Calculated properties

r²SCAN+rVV10 run on SbOCl (space group C2/m) finished: dNN(Sb–O) = 2.00 angstrom, dNN(Sb–Cl) = 2.43 angstrom
r2SCAN meta-GGA run on Mg4 N8 Ta3 Zr1 (space group R3̄m, rhombohedral) finished: dNN(Ta–N) = 2.16 angstrom, dNN(Mg–N) = 2.19 angstrom, dNN(Zr–N) = 2.21 angstrom
r2SCAN meta-GGA run on B6 Ba2 O12 Pb1 (space group R3̄c, rhombohedral) finished: dNN(B–O) = 1.32 angstrom, dNN(Pb–O) = 2.55 angstrom, dNN(Ba–O) = 2.77 angstrom
r2SCAN meta-GGA run on Hf1 Ru1 Ti4 (space group C2/m, monoclinic) finished: dNN(Ti–Ru) = 2.51 angstrom, dNN(Hf–Ru) = 2.77 angstrom
r²SCAN+rVV10 run on PoCl6F2 (space group P-1) finished: dNN(Cl–Cl) = 2.01 angstrom, dNN(Po–F) = 2.24 angstrom, dNN(Po–Cl) = 2.55 angstrom
r²SCAN+rVV10 run on K5As4 (space group C2/m) finished: dNN(As–As) = 2.41 angstrom, dNN(K–As) = 3.39 angstrom
r2SCAN meta-GGA run on Ag5ClF4 (space group I4/m) finished: dNN(Ag–F) = 2.37 angstrom, dNN(Ag–Cl) = 2.54 angstrom
r2SCAN meta-GGA run on Cs2UTa3O12 (space group R-3m) finished: dNN(Ta–O) = 1.96 angstrom, dNN(U–O) = 2.06 angstrom, dNN(Cs–O) = 3.27 angstrom